Computed values

Crystal; System; Functional; Remark; Result
bare (101̄0) face of AlN; "surface Al atom (bonded to 4 N; 0.1 Å above the adsorbate-free surface's top heavy atom) beside reacted F2 (split into 2 × F (on Al)), coverage 1.08 per nm²"; HSE06 ΔSCF on r2SCAN+rVV10 geometries; "its lab check passed, but had no case like this; its calibration, in a metal, may not carry over; other products may be lower"; core-level Al 2p3/2 binding energy (from the vacuum level of the adsorbate-free surface, calibrated to one measured line) 78.28 eV
hydroxyl-terminated alpha-Al₂O₃(11̄02) with 4.1 terminal and 4.1 bridging OH groups per square nanometer; "surface Al atom (bonded to 6 O; 1.6 Å below the adsorbate-free surface's top heavy atom) beside reacted H2S (split into SH (on Al) and H (on O)), coverage 0.82 per nm²"; r2SCAN ΔSCF on r2SCAN+rVV10 geometries; "its lab check passed, but had no case like this; its calibration, in a metal, may not carry over; other products may be lower"; core-level Al 2p3/2 binding energy (from the vacuum level of the adsorbate-free surface, calibrated to one measured line) 79.23 eV
bare (111)-oriented aluminum surface; "surface Al atom (bonded to 8 Al, and to F of the adsorbate; 0.3 Å above the adsorbate-free surface's top heavy atom; one of 2 alike) beside reacted MoF6 (split into F4Mo (on Al) and 2 × F (on Al)), coverage 0.91 per nm²"; RPBE ΔSCF on r2SCAN+rVV10 geometries; "its lab check passed, but had no case like this; other products may be lower"; "core-level Al 2p3/2 binding energy (from the Fermi level, calibrated to one measured line) 72.89 eV; core-level Al 2p3/2 binding-energy shift (relative to the substrate's own line) 0.25 eV"